the spin-polarised Bethe-Salpeter equation (on G0W0's levels from HSE06) predicts that Ni₂GeO₄ (#62) has a lowest crystal-field (d-d) exciton energy calculated with the BSE of 0.75 eV. the spin-polarised Bethe-Salpeter equation (on G0W0's levels from HSE06) gives CoRh2O4 (Fd-3m) a lowest crystal-field (d-d) exciton energy calculated with the BSE of 0.37 eV.